Simulation summary

crystal  space group  case  functional  average outward displacement of the defect's nearest neighbors [angstrom]  largest displacement of a host atom [angstrom]
ordered W0.75Mo0.25Se2  P-6m2, hexagonal  neutral V_{Se} (site 4 of 4), 36-site supercell  PBE+D3(BJ)  -0.080  0.089
C15 HfFe2  Fd-3m, cubic  neutral Hf_{Fe}, 24-site supercell  DFT (PBE)  0.067  0.085
potassium rhenium oxide KReO4  C2/c, monoclinic  neutral V_{O}, 24-site supercell  DFT (PBEsol)  0.157  0.345
Ta2Si  I4/mcm  neutral Ta vacancy, 24-atom cell  r2SCAN meta-GGA  -0.021  0.174
MoSSe  P3m1, trigonal  neutral V_{Se} (site 1 of 4), 36-site supercell  PBE+D3(BJ)  -0.030  0.040
TiSnS2Te2  P3m1, trigonal  neutral V_{Ti}, 24-site supercell  r²SCAN+D3(BJ)  0.028  0.395
intermetallic TiAl4  Immm, orthorhombic  neutral Al_{Ti}, 35-site supercell  DFT (PBE)  0.017  0.082
Ga2AlAs3  P1  neutral Ga vacancy (site 4 of 4), 24-atom cell  DFT (PBEsol)  -0.207  0.251
ordered Ta0.5Nb0.5Ru3  P4/mmm, tetragonal  neutral V_{Ru} (next to 4 Nb and 8 Ru), 32-site supercell  DFT-LDA  -0.014  0.037
cubic perovskite BaZrO3  -  neutral V_{Ba}, 40-site supercell  r2SCAN meta-GGA  0.116  0.116
ruthenium iridium oxide RuIrO4  P-42_1m, tetragonal  neutral Ru_{Ir}, 24-site supercell  r2SCAN meta-GGA  -0.014  0.018
HfPtSSe3  Pm, monoclinic  neutral S_{Pt}, 24-site supercell  PBE+D3(BJ)  0.016  0.120
rocksalt TiN  -  neutral V_{N}, 32-site supercell  DFT (PBEsol)  0.086  0.086
CoCu2Al3  P4/mmm  neutral Cu vacancy, 24-atom cell  DFT (PBEsol)  -0.040  0.084
ordered WSe1.5Te0.5  P-3m1, trigonal  neutral V_{Te}, 36-site supercell  rev-vdW-DF2  -0.136  0.163
In6PAs5  P3m1  neutral As vacancy (site 2 of 5), 36-atom cell  r2SCAN meta-GGA  -0.297  0.343
indium gallium aluminum nitride In2GaAlN4  P3m1, trigonal  neutral In_{Ga}, 32-site supercell  DFT (PBE)  0.132  0.134
cobalt platinum silicide CoPt3Si4  Pm, monoclinic  neutral V_{Si} (next to 1 Co and 5 Pt), 32-site supercell  DFT (PBE)  0.038  0.187
rocksalt SnTe  Fm-3m, cubic  neutral V_{Te}, 32-site supercell  DFT (PBEsol)  -0.167  0.554
zirconium niobium carbide Zr3NbC4  R-3m, rhombohedral  neutral V_{C} (next to 3 Nb and 3 Zr), 32-site supercell  DFT (PBEsol)  0.077  0.102
TaSnS2  P63/mmc  neutral Ta vacancy, 32-atom cell  DFT (PBEsol)  -0.026  0.120
niobium tungsten telluride NbWTe4  P-6m2, hexagonal  neutral V_{Te} (next to 3 W), 24-site supercell  rev-vdW-DF2  -0.183  0.238
Hf2CN  R-3m, rhombohedral  neutral V_{Hf}, 28-site supercell  DFT (PBEsol)  0.112  0.132
Zr5Al2C3  R-3m  neutral Zr vacancy (site 1 of 3), 30-atom cell  DFT (PBEsol)  0.154  0.156